NaMg2AlS4 (I-42m) (-1.2% biaxial strain in the (100) plane) was studied in r2SCAN+D3(BJ), where its εs equals 6.3. pyrite-type SiN2 (uniaxial strain ∥ [111]: +2%) was studied in N12, where its εs equals 11.5. Fr2K2OI2 (I4/mmm) was studied in GGA-PBEsol (remark: doubtful), where its εs equals 7.3. Within r2SCAN+D4, CsCaP (P4/nmm) is found to have an εs of 11.4. Within GGA-PBEsol, Mg2LaNbO6 (R3) is found to have an εs of 20.2. Within GGA-PBEsol, SnCd3Se4 (I-42m, no. 121) is found to have an εs of 13.2. Within r2SCAN meta-GGA, Al2GaBP4 (R3m, no. 160) (+2.4% (0001) biaxial strain, out-of-plane dimension fixed) (remark: doubtful) is found to have an εs of 10.9. Within GGA-PBEsol, Cs2RbRhF6 (R-3) is found to have an εs of 8.6.